Compound, Symmetry, Case, Method, Remark, Result
Al, "Fm-3m, No. 225", "unsupported 0.69-nm-thick nanosheet with (111) faces, made, 3 atomic layers, with 7.3 F atoms/nm² adsorbed in an ordered layer on the top face, 300 K, current along [1-21]", RPBE on rescaled r2SCAN geometries, not checked against measurements; partly reconstructed from the ideal cut, ratio to the clean film's ballistic conductance (along the same crystal direction) 1.12
reconstructed bare β-Si₃N₄(0001), -, "one impact of a neutral 75 eV Ar atom, incident along the normal, aimed at a point 0.1 Å from the highest Si atom, on a line that passes 0.10 Å from Si 0.6 Å below the top and 1.66 Å from N at the top, slab at 0 K, depths below the host's highest atom, negative above it", r2SCAN molecular dynamics, "one trajectory, not a mean", kinetic energy of the slab (at 254.3 fs) 8.16 eV
Ru, P63/mmc, "ordered alloy with Cd on 1 of 16 Ru sites, neutral Ru15Cd cell of symmetry P-6m2, in tension along [0001], other stresses relaxed", r²SCAN, "run without spin, though a magnetic state lies lower at the highest stress", distance between the Ru-Ru neighbours that the load stretches most (at 12.5% tensile strain) 3.053 Å; distance between the Ru-Ru neighbours that the load stretches most (at 15% tensile strain) 3.139 Å; distance between the Ru-Ru neighbours that the load stretches most (at 17.5% tensile strain) 3.222 Å
polar orthorhombic HfO₂, "Pca2₁, No. 29", "silicon–hydrogen defect pair (Si_Hf–Hᵢ), charge 0, spin 1/2, about C1 symmetry, nucleus: O with 3 Hf at 2.06 to 2.13 Å, 2.78 Å from the atom with the most spin", HSE, this charge is never the stable one; the electron may be partly the host's own, principal ¹⁷O hyperfine value (smallest in size) -15.0 MHz; principal ¹⁷O hyperfine value (middle in size) -15.0 MHz; principal ¹⁷O hyperfine value (largest in size) -26.5 MHz; core-polarization part of the isotropic ¹⁷O hyperfine coupling 2.66 MHz
Ta₄N₃, "I4/mmm, No. 139", "indium interstitial migration, vacancy-ordered rock-salt structure", optB86b-vdW on r2SCAN geometries, not checked against measurements, migration barrier (within the (001) plane) 3.44 eV; upper bound on the migration barrier (in all three dimensions) 3.78 eV; solution energy at the highest saddle (against bulk In) 11.87 eV
"initially bare W(110), then modified (added Cl: 10.6 per nm²)", -, "recoil ejection of WCl from the surface, kick along the outward normal to the group WCl as a whole, which has 10 W-W bonds to the surface and whose W lies 2.38 Å below the highest atom, 0.85 nm² cell at 0 K", r2SCAN+rVV10 on r2SCAN geometries, the same calculation in r2SCAN missed its lab check on differences between elements' cohesive energies, frozen-atom removal energy (to take neutral WCl far away with every atom frozen) 9.06 eV
amorphous indium gallium oxide with an atomic In:Ga ratio of 2:1, -, "In atom (bonded to 6 O at 2.16 to 2.39 Å), defect-free, quenched sample 8", HSE06 on r2SCAN geometries, "such values missed their lab check, which had only other elements; a learned potential made the glass", quadrupole coupling C_Q of ¹¹⁵In 197 MHz
Si(110):F (1 F per top Si), -, "etch step (*Si)(*SiF)2SiF + H2O(g) → (*Si)(*SiF)2Si(OH) + HF(g) (H2O replacing F), 1.25 nm² cell", transition-state theory on RPBE//r2SCAN+rVV10, r2SCAN+rVV10 missed its lab check on barriers, "log10 of the rate of crossing the barrier in s⁻¹ (from the gas at 1 Torr, per free site, 25 °C) -22.6; log10 of the rate of crossing the barrier in s⁻¹ (from the gas at 1 Torr, per free site, 250 °C) -12.2; log10 of the rate of crossing the barrier in s⁻¹ (from the gas at 1 Torr, per free site, 600 °C) -6.6"
amorphous In-Zn oxide (In:Zn = 5:1), -, "O atom (bonded to 4 In at 2.18 to 2.31 Å), defect-free, quenched sample 4", HSE06 on r2SCAN geometries, such values missed their lab check; a learned potential made the glass, quadrupole coupling C_Q of ¹⁷O -1.05 MHz
amorphous gallium zinc oxide with an atomic Ga:Zn ratio of 1:1, -, "Zn atom (bonded to 4 O; 3.95 Å from the defect) at an O vacancy holding two H (charge +2; as one H on metal and a hydroxyl; the missing O was bonded to 2 Ga and 1 Zn; nearest metals Zn at 1.7 Å, Ga at 1.8 Å, Ga at 3.0 Å, Ga at 3.1 Å and Ga at 3.6 Å)", LAK on r2SCAN geometries, such values missed their lab check; a learned potential made the glass; includes a lasting rearrangement of the glass, quadrupole coupling C_Q of ⁶⁷Zn 22.2 MHz
amorphous In-Ga oxide (In:Ga = 1:1), -, "O atom (bonded to 2 In and 2 Ga at 1.88 to 2.35 Å), defect-free, quenched sample 6", r²SCAN, such values missed their lab check; a learned potential made the glass, quadrupole coupling C_Q of ¹⁷O -2.11 MHz; field-gradient asymmetry η 0.75
gaseous Ga(hfac), -, name: (hexafluoroacetylacetonato)gallium, G0W0@ωB97X-D3(BJ)//ωB97X-D3(BJ), not checked against measurements, "binding energy of occupied level 2 (counted from the highest, with levels of like energy grouped) 10.2 eV; binding energy of occupied level 3 (counted from the highest, with levels of like energy grouped) 11.2 eV; binding energy of occupied level 4 (counted from the highest, with levels of like energy grouped) 12.9 eV; binding energy of occupied level 5 (counted from the highest, with levels of like energy grouped) 14.1 eV; binding energy of occupied level 6 (counted from the highest, with levels of like energy grouped) 15.1 eV; binding energy of occupied level 7 (counted from the highest, with levels of like energy grouped) 15.4 eV"
(111) face of bare rhodium, -, "ordered monolayer of the alkyne C8H6 (R-C≡CH → RCC* + ½ H2, R = phenyl), 4.6 molecules per nm², 2 per cell", rev-vdW-DF2, -, mean number of bonds to the surface 6 per molecule; mean bond length from the molecule's C to the surface's Rh 2.15 Å
GaSb, "F-43m, No. 216", "in shear on (111) along [1-10], other stresses relaxed", r²SCAN, -, "lowest phonon frequency (over a small supercell's wavevectors without the translations, negative if imaginary, at 24.5% shear strain) 0.84 THz"
SiH₂Cl₂* dissociation to SiH₂Cl* + Cl* on the (111) face of Si-terminated NiSi₂ carrying 7.8 CO per nm², -, 1.15 nm² cell, r2SCAN+rVV10//rev-vdW-DF2, "the same calculation in rev-vdW-DF2 missed its lab check on clean surfaces' barriers; the surface itself rearranges; the layer rearranges into a lower form than its reference; an adsorbed state may be short-lived; the layer has a lower arrangement that the search missed; counts from the reactant's rearranged layer; the top may be too high, as its layer is in a higher form than the reactant's; the layer is metastable", activation barrier from the adsorbed reactant 0.59 eV
a 2-atom Ir cluster on bare monoclinic ZrO2(-111), -, unreacted with the surface, HSE06+D3(BJ)//r2SCAN+rVV10, "the same calculation in r2SCAN+rVV10 missed its lab check; rests on an intact structure that is metastable against reacting with the surface; the heaped form may be barely stable, or a saddle", energy of the heaped or upright form less the flat-lying form 1.69 eV
amorphous 2:3:1 indium-gallium-zinc oxide, -, "O atom (bonded to 1 In and 2 Ga at 1.88 to 2.15 Å), defect-free, quenched sample 8", r²SCAN, such values missed their lab check; a learned potential made the glass, quadrupole coupling C_Q of ¹⁷O 5.46 MHz; field-gradient asymmetry η 0.15
amorphous In-Ga-Zn oxide (In:Ga:Zn = 1:4:1), -, "Ga atom (bonded to 4 O; 3.63 Å from the defect) at interstitial H (charge -1; as H on metal; nearest metals Ga at 1.8 Å, In at 1.9 Å, Ga at 2.2 Å, Ga at 3.2 Å and Ga at 3.3 Å)", r²SCAN, such values missed their lab check; a learned potential made the glass; usually not the lowest form at this charge; includes a lasting rearrangement of the glass, quadrupole coupling C_Q of ⁷¹Ga 14.4 MHz; field-gradient asymmetry η 0.40
nitrogen substituting for oxygen near the interface of amorphous HfO₂ on amorphous In₃GaZn₂O₈, -, "2.6 Å into the amorphous In3GaZn2O8 from interface 1, at a site bonded to 3 In + 1 Zn", HSE, one site in one model, "net spin moment (charge state +1) 0.00 μB; length of the N atom's shortest bond, to O (charge state +1) 1.478 Å; intrinsic atomic orbital (IAO) charge of the N atom (charge state +1) -0.75 e"
CoSi₂, "Fm-3m, No. 225", "Ga randomly substituted for Si, 2.9 per 100 lattice sites, or 4% of the Si sites, atoms at rest, averaged over directions", PBEsol + Kubo-Greenwood, the extrapolation to zero broadening is over 20% unsure, residual resistivity 4.2 μΩ cm; residual resistivity per defect concentration 1.4 μΩ cm per % of sites
"Cl/Si₀.₅Ge₀.₅(100)-(2×1) with two Cl per dimer, one on each atom", -, "C atom (in C2H4; bonded to 2 H and C, and to Ge of the surface) of reacted C2H4 (inserted into a surface Ge-Si bond), coverage 0.82 per nm²", r2SCAN+rVV10, one random arrangement of the alloy; other products may be lower, bond length C-H 1.09 Å; bond length C-C 1.51 Å; bond length C-Ge (to the surface) 1.96 Å; height above the adsorbate-free surface's top heavy atom -0.4 Å
"an extra Y atom in hydrogenated amorphous silicon, with 10% H", -, "charge +3, Fermi level at mid-gap, mean over cells' lowest sites", PBEsol on r2SCAN geometries, not checked against measurements; a learned potential made the glass; the glass settled further in some cells; this method may prefer other sites, solution energy (against bulk Y) -0.41 eV; solution energy (against a free Y atom) -5.02 eV
Si₂N₂O/Si(001) stack, -, "Si atom (bonded to 1 O at 1.60 Å, 2 N at 1.72 to 1.76 Å and 1 Si at 2.59 Å; 1.4 Å from the defect's centre; 1.6 Å into the amorphous Si2N2O from the interface) at an O vacancy (charge 0; 2.8 Å into the amorphous Si2N2O from the interface) in a stack", HSE, one small model of the interface, intrinsic-atomic-orbital (IAO) charge of Si (ground state) 1.23 e
"threefold-coordinated Ge atom bonded to two Ge and one O, close to the HfO₂/Ge(001) interface", -, "0.4 Å into the Ge from interface 2, the lower (001) face of Ge against HfO2, total charge +1, reaction: Ge-H → bare Ge + H in a nearby bond", r2SCAN + transition-state theory with a kT/h prefactor, "one path at one site in one model; a route with other bond changes is lower; more than one step, with one saddle converged; a carrier stays in the bands, so the reacting atoms have another charge; not checked against measurements", log10 of the zero-point-corrected forward rate per second (at 125 °C) -7.3; log10 of the zero-point-corrected forward rate per second (at 400 °C) 1.2; log10 of the zero-point-corrected reverse rate per second (at 125 °C) 6.9; log10 of the zero-point-corrected reverse rate per second (at 400 °C) 9.6